{"formula": "sphalerite (ZnS)", "case": "vacant sulfur site, charge +2", "xc": "r2SCAN", "remark": "such values missed their lab check, which had only other elements", "average change in zinc 2p binding energy from its perfect-crystal value for 4 atoms 2.9 Å from the defect center (initial-state approximation) [eV]": 1.36, "average change in sulfur 2p binding energy from its perfect-crystal value for 12 atoms 3.8 Å from the defect center (initial-state approximation) [eV]": 0.88}